With HSE03, we obtain for TiMo2CN2 (No. 107) a DOS within ~0.2 eV of E_F of 0.269 states/eV per atom.
With PBEsol+SOC, we obtain for ScInN2 (R3m) (remark: doubtful: it includes the strain energy of another functional's geometry) a heat of formation of -0.86 eV per atom.
Calculations on sodium lutetium sulfide (No. 166) (+1.5% (0001) biaxial strain) with HSE06 yield a computed minimum vertical band gap of 4.364 eV.
Calculations on MgGa4P4S (No. 160) (fixed CdGa4P4S cell) with PBEsol yield a frequency of the lowest Γ-point optical mode (negative values denote imaginary frequencies) of 46.03 1/cm.
With LDA, we obtain for Ge9C5 (No. 160) a computed electronic band gap of 0.00 eV.
With PBEsol, we obtain for Ba2N2H (No. 15) (-1% (001) biaxial strain) a frequency of the lowest Γ-point optical mode (negative values denote imaginary frequencies) of 69.03 1/cm.
Calculations on Au2InAlS2Se2 (No. 5) (-2% (010) biaxial strain) with PBEsol yield a V/N of 23.4 Å^3/atom.
With GFN1-xTB (tight binding), we obtain for InGa3N3As (No. 8) (+2% (010) biaxial strain) a V/N of 16.3 Å^3/atom.
With PBEsol, we obtain for Sn4SSeTe2 (R-3m) (at 3 GPa) a frequency of the lowest Γ-point optical mode (negative values denote imaginary frequencies) of 51.99 1/cm.
With SevenNet-0 (machine-learned potential), we obtain for Zr4GaO2S (No. 187) a V/N of 16.0 Å^3/atom.
With MGGAC, we obtain for Nb4V2CuAu3 (Amm2) a computed electronic band gap of 0.00 eV.
With HSE06+D3(BJ), we obtain for LiGaSSe (No. 160) a computed electronic band gap of 0.38 eV.
With TASK, we obtain for BeCd3Te4 (I-42m) a computed electronic band gap of 2.41 eV.
With r2SCAN+D3(BJ)-ATM, we obtain for YGaCu2Te4 (P2/m) a V/N of 26.8 Å^3/atom.
Calculations on CdY3N (No. 221) with r2SCAN yield a DOS within ~0.2 eV of E_F of 0.654 states/eV per atom, a Hill-averaged shear modulus G_H of 64.91 GPa, a Young's modulus E in the Hill approximation of 155.7 GPa, a second-order elastic constant C11 of 170.1 GPa, a second-order elastic constant C12 of 44.26 GPa and a second-order elastic constant C44 of 66.29 GPa.
With PBEsol, we obtain for NbRh2Zn (No. 139) a frequency of the lowest Γ-point optical mode (negative values denote imaginary frequencies) of 153.4 1/cm.